Simulation summary

At the level of a mean-field microkinetic model on rev-vdW-DF2 (worse than guessing on published processes), thermal TiSi<sub>2</sub> ALD with TiF<sub>4</sub> in the first half-cycle and Si<sub>2</sub>H<sub>6</sub> in the second, on the Si termination of C49-TiSi<sub>2</sub>(021) (a < c < b) (doses: 10 Pa for 2 s then 100 Pa for 10 s, with 5 s purges) (remark: this model missed its lab check; some by-products' volatility is assumed; no growth of TiSi2; that may be false, as this functional puts deposition too far uphill) shows a net Si GPC at 100 °C of 0.00 atoms/nm² and a net Ti GPC at 100 °C of 0.00 atoms/nm². At the level of a mean-field microkinetic model on optB88-vdW//rev-vdW-DF2 (worse than guessing on published processes), thermal ALD of WSi2 on Si-terminated tetragonal WSi2(112) from W(CH3)6, then SiCl4, then H2 (doses: 10 Pa for 2 s then 100 Pa for 10 s then 100 Pa for 10 s, with 5 s purges) (remark: this model missed its lab check; growth from the precursor alone may be false; the model has no sink for the precursor's carbon, so any that stays limits growth; saturation is unsure, as dense layers rebuild the surface; self-limited growth, off the film's composition, with solid C favoured; the precursor alone deposits more if its residues can form a compound) shows a net Si GPC at 400 °C of 0.016 atoms/nm². According to a mean-field microkinetic model on rev-vdW-DF2 (worse than guessing on published processes), thermal ALD of TiSi on Si-terminated TiSi(210) (axes b < c < a) from TiCpCl3, then Si2H6 (doses: 10 Pa for 2 s then 100 Pa for 10 s, with 5 s purges) (remark: this model missed its lab check; the model has no sink for the precursor's carbon, so any that stays limits growth; some by-products' volatility is assumed; no growth of TiSi, with solid SiC favoured; that may be false, as this functional puts deposition too far uphill) has a net Si GPC at 100 °C of 0.00 atoms/nm², a net Ti GPC at 100 °C of 0.00 atoms/nm², a net Si GPC at 200 °C of 0.00 atoms/nm² and a net Ti GPC at 200 °C of 0.00 atoms/nm².